First-principles data

the Rb₂NbCl₆ (1 1 1) surface (Fm3̄m) (17.2 Å thin film) was studied in WC (remark: doubtful), where its work function φ equals 3.89 eV.
Within r2SCAN, the BaSr₂CrF₈ (1 1 0) surface (P1̄) (7.1 Å thin film) is found to have a net magnetic moment μ of 0.33 μ_B/atom.
Within r²SCAN+SOC, a C dopant on a S site (C_S) in Zr₃N₂S (P6₃/mmc) (on 1 of 6 sublattice sites) is found to have a density of states within about 0.4 eV of the Fermi energy of 0.346 states/eV per atom.
Within r2SCAN, SrFeCoSi₂ (I4̄m2) (remark: without LO-TO splitting) is found to have a highest phonon wavenumber at q = 0 (without LO–TO splitting) of 425 cm-1.